First-principles data

compound & case & method & remark & quadrupole coupling C_Q of ⁶⁷Zn [MHz] \\
\hline
reduced-density amorphous InGaZnO$_4$ (ρ = 5.53 g cm⁻³) & Zn atom (bonded to 4 O at 1.91 to 2.03 Å) (the lower in coupling of 2 such), no defects, quench #1 & r²SCAN with semicore states & such values missed their lab check; a learned potential made the glass & -23.4 \\